1. In2Al2P3Bi [Pm], Ge substituting for Bi, 1 in 4: PBEsol+D3(BJ) (remark: doubtful) net magnetic moment of the simulation cell (spin only) 0.160 μB, maximum atom-resolved spin moment 0.025 μB
2. zinc metasilicate [R32, no. 155], copper at the zinc position, 1 out of 8: LDA net magnetic moment of the simulation cell (spin only) 1 μB, maximum atom-resolved spin moment 0.588 μB
3. ZnMgO2 [R-3m, no. 166], neutral zinc-site vacancy, -3% biaxial strain in the (0001) plane (cubic {111}), 28-atom supercell: PBEsol (remark: doubtful: the moment doesn't fit the electron count, so bands are partly filled on this k-mesh) net magnetic moment of the simulation cell (spin only) 0.795 μB, maximum atom-resolved spin moment 0.052 μB
4. SrKCO3F [P-6m2, no. 187], phosphorus at the oxygen position, 1 out of 18: PBEsol net magnetic moment of the simulation cell (spin only) 1 μB, maximum atom-resolved spin moment 0.170 μB